Calculations on acetone adsorbed on bare θ-TaN(0001), ending in Ta (associative (non-dissociative) adsorption at 1.12 nm⁻²) with r²SCAN+rVV10 (remark: the surface is metastable, as it has a lower form) yield a closest bonding distance of adsorbate C to surface Ta of 2.23 Å, a closest bonding distance of adsorbate O to surface Ta of 2.12 Å, a largest change in C-O bond length on adsorption of 0.346 Å and a largest change in C-H bond length on adsorption of 0.012 Å. With RPBE, we obtain for C2H4 adsorbed on bare Ta(110) (coverage 0.81 per nm², intact) (remark: at best metastable, as a reacted form is lower in r2SCAN+rVV10) a closest bonding distance of adsorbate C to surface Ta of 2.29 Å.